Compound	Space group	System	Theory	Remark	Result
Ni interstitial in a-TiSi₂O₆	-	+2 charge state, average over supercells	DFT-r2SCAN	a learned potential made the glass	Bader charge on the nickel (Ni) atom before migration 1.33 e; total magnetic moment in the initial state of migration 2 μ_B; minimum Ni–neighbour separation at the beginning of the migration path 1.92 Å; strain energy of the amorphous host at the initial state of the hop 2.50 eV
Ni interstitial in a-Si₄O₅N₂	-	q = 0, average of the lowest-energy sites of the cells	DFT-r2SCAN	a learned potential made the glass	atoms-in-molecules (AIM) charge on Ni 0.13 e; total magnetic moment 0.0 μ_B
orthorhombic titanium monosilicide (TiSi)	Pnma	vacancy-mediated Ni diffusion, on the Si site, paired with a V_Si, axes b < c < a	DFT-r2SCAN	-	net atomic charge of Ni from Bader analysis, lowest-energy state -1.52 e; Ni magnetic moment in the lowest-energy configuration 0.03 μ_B; relaxation volume Ω_rel of the lowest-energy state -4.1 Å^3; minimum Ni-Si distance in the ground state 2.30 Å; minimum Ni-Ti distance in the ground state 2.50 Å
Mo3Si	Pm-3n	Ni on Si's site	DFT-r2SCAN	-	partial charge on nickel from Bader analysis -0.57 e; local magnetic moment on Ni 0 μ_B; relaxation volume -0.9 Å^3; d_min(Ni-Mo) 2.72 Å
IrSi	Pnma	Ni migration by the vacancy mechanism, on Ir's site, paired with a vacancy of Ir, axes b < a < c	DFT-r2SCAN	-	QTAIM (Bader) net atomic charge of Ni at the saddle point -0.22 e; m_Ni at the TS 0 μ_B; defect relaxation volume in the saddle-point configuration -2.0 Å^3; d_min(Ni-Si) at the TS 2.25 Å; d_min(Ni-Ir) at the TS 2.65 Å
uncovered (111) face of copper	-	Ni atom (bonded to 4 C, and to 3 Cu of the surface) of intact adsorbed Ni(CO)4, coverage 1.14 × 10¹⁴ cm⁻²	r²SCAN on r²SCAN+rVV10 geometries	-	ground-state Bader charge of Ni 0.44 e; Bader atomic charge q(Ni) in the core-hole final state, hole charge counted 0.54 e; Bader electrons gained by the adsorbate upon core-hole creation (overestimates the charge transfer) 0.86